| Crystal | Space group | System | Theory | Remark | Result | expt. |
|---|---|---|---|---|---|---|
| HgZn11Mo12O48 | C2 | - | r2SCANh | - | average volume per atom 11.0 A^3/atom | - |
| BaNi3Si2 | C2/m | - | DFT-r2SCAN | - | total magnetic moment per atom 0.00 μB per atom | - |
| Y2MgGe2 | Cmmm | (130) surface | DFT-r2SCAN | - | work function Φ 3.90 eV | - |
| NdCo2B2 | I4/mmm | - | DFT-r2SCAN | - | heat of formation -0.46 eV per atom | - |
| (0001)-oriented Lu5Ge3 surface | P6_3/mcm | same orientation, cut at a different position | DFT-r2SCAN | - | specific surface energy 1.37 J m⁻² | - |
| Na2MoO4 | Fd-3m | - | an optimally tuned hybrid with spin-orbit coupling | - | computed E_gap 7.25 eV | optical gap 4.57 eV (absorption edge from [F(R)hv]^2 plot, UV-Vis diffuse reflectance) |
| Y10Sb3Te3 | P-62m | - | r2SCAN+rVV10 | - | equilibrium crystal shape (ECS) elongation 1; particle flatness (Wulff model) 1; area fraction of the dominant facet family in the Wulff shape 40 %; surface energy weighted by Wulff facet area fractions 1.02 J m⁻²; energy of formation for a particle 5 nanometres in size -0.910 eV per atom; Wulff crystal sphericity 0.96 | - |
| CrSiTe3 | R-3 | - | r2SCAN+rVV10 | - | heat of formation -0.32 eV per atom | - |
| (001)-oriented Y2ThN surface | Immm | - | r2SCAN+rVV10 | - | specific surface energy 1.20 J m⁻² | - |
| (10-10)-oriented ScTa2O6 surface | P321 | - | DFT-r2SCAN | - | fluorine adsorption energy calculated with the r²SCAN functional -2.982 eV | - |
| (113)-oriented Ca2MgIn8 surface | P4/mmm | - | RPBE | relaxed again to a volume 9% larger than its try's | energy of hydrogen adsorption with the revised Perdew–Burke–Ernzerhof (RPBE) functional 0.31 eV | - |
| TiGaAl2 | P4/mmm | - | DFT-r2SCAN | - | total magnetic moment per atom 0.00 μB per atom | - |